With DFT-HSE06, we obtain for Hf substituting for Sc in AlIn2N5Sc2 (R-3m) (1 out of 8) (remark: doubtful: it includes the strain energy of another functional's geometry) an energy of substitution of 1.27 eV.

Calculations on Cl substituting for Te in RuTe2Zr6 (P31m) (1 out of 6) with DFT-PBEsol yield an energy of substitution of 1.31 eV.

With BEEF-vdW, we obtain for Hg substituting for Ag in AgAs2Ga3Se2 (P-4m2) (1 out of 4) an energy of substitution of 0.78 eV.

Calculations on In substituting for Zn (site 1 of 3) in Cd5Zn3Se6Te2 (R3m) (1 in 9) with DFT-r2SCAN yield an energy of substitution of 0.67 eV.

Calculations on Se substituting for Te (next to 3 Cd and 1 Hg) in Cd2Hg4MgTe7 (Cm) (1 out of 21) with r2SCAN+D3(BJ)-ATM+SOC (remark: doubtful: it includes the strain energy of another functional's geometry) yield an energy of substitution of -0.28 eV.

With DFT-HSE06, we obtain for Lu substituting for Ca (12-fold site) in Au2Ca3Sb4Zn2 (P-3m1) (1 out of 9) (remark: doubtful: it includes the strain energy of another functional's geometry) an energy of substitution of 1.09 eV.

Calculations on Mo substituting for Ru in Ru2ZnO6 (P42/mnm) (1 in 8) with DFT-PBEsol yield an energy of substitution of -3.52 eV.

With DFT-r2SCAN, we obtain for vanadium substituting for Nb in C4Hf4Nb (I4/m) (1 out of 4) (remark: doubtful) an energy of substitution of 0.43 eV.

With DFT-PBEsol, we obtain for Ru substituting for Sr in cubic perovskite SrFeO3 (Pm-3m) (1 in 8) an energy of substitution of 7.12 eV.

Calculations on Pb substituting for Sn in NiSnZr4 (P4/mcc) (1 out of 4) with mBEEF (remark: doubtful: it includes the strain energy of another functional's geometry) yield an energy of substitution of 0.73 eV.

Calculations on Na substituting for Y in fergusonite-type yttrium orthovanadate (1 out of 4) with DFT-PBEsol (remark: doubtful: it relaxed to a cell whose proportions differ from the given one's by over 8%) yield an energy of substitution of 9.34 eV.

Calculations on Br substituting for S in Ag2Al2STe3 (C2) (1 out of 4) with DFT-PBEsol yield an energy of substitution of 1.60 eV.

Calculations on Al substituting for Cd in BaCdOSe (P63mc) (1 out of 8) with DFT-r2SCAN yield an energy of substitution of -0.67 eV.

Calculations on Zr substituting for Sc in LaMg9Sc2 (C2/m) (1 out of 6) with SevenNet-0 (machine-learned potential) yield an energy of substitution of 0.47 eV.

With rev-vdW-DF2, we obtain for Si substituting for As in AsGa3InP3 (R3m) (1 out of 4) (remark: doubtful: it includes the strain energy of another functional's geometry) an energy of substitution of 1.01 eV.

Calculations on Ni substituting for Ir in Al2IrLa (R3m) (1 out of 16) with r2SCAN+rVV10 yield an energy of substitution of 1.19 eV.

With DFT-PBEsol, we obtain for Rh substituting for Ge in L12 Ni3Ge (Pm-3m) (1 in 8) an energy of substitution of 2.25 eV.

With DFT-HSE06, we obtain for Mg substituting for In (site 1 of 2) in AlAs4In3 (Amm2) (1 out of 12) (remark: doubtful: it includes the strain energy of another functional's geometry) an energy of substitution of 0.40 eV.

With DFT-HSE06, we obtain for In substituting for Ge (9-fold site) in LaNi6Ge4 (P-6m2) (1 in 12) (remark: doubtful: it includes the strain energy of another functional's geometry) an energy of substitution of 0.97 eV.

With r2SCAN+SOC, we obtain for Ga substituting for Ge in filled skutterudite Ge12Pt4Sr (1 out of 24) (remark: doubtful: it includes the strain energy of another functional's geometry) an energy of substitution of 0.03 eV.

Calculations on F substituting for O (site 2 of 3) in O6Sn5 (P21/c) (1 out of 24) with DFT-r2SCAN (remark: doubtful: it includes the strain energy of another functional's geometry) yield an energy of substitution of 0.35 eV.

Calculations on Al substituting for Ge (4-fold site) in La2AgZn4Ge3 (C222) (1 in 9) with DFT-HSE06 (remark: doubtful: it includes the strain energy of another functional's geometry) yield an energy of substitution of -0.04 eV.

With vdW-DF2, we obtain for Al substituting for Zn (site 1 of 3) in Au3GaLa2Zn4 (P-4m2) (1 out of 16) (remark: doubtful: it includes the strain energy of another functional's geometry) an energy of substitution of -0.44 eV.

With DFT-HSE06, we obtain for Sb substituting for Bi (next to 6 Te) in Bi4GeSTe6 (P-3m1) (1 out of 12) (remark: doubtful: it includes the strain energy of another functional's geometry) an energy of substitution of 0.29 eV.